DFT results

PBEsol+SOC run on Hf2CoIn [P4/mmm], spins alternating (110) planes finished: net magnetic moment = 0.00 μB per atom
r²SCAN run on Ca2NiO4 [Fd-3m], using the Sr2NiO4 cell parameters finished: net magnetic moment = 0.57 μB per atom
WC run on barium iron tantalate [Fm-3m], ferromagnetic alignment finished: net magnetic moment = 0.50 μB per atom
GGA-PBEsol run on Co6IrPtSi4 [Pm] finished: net magnetic moment = 0.19 μB per atom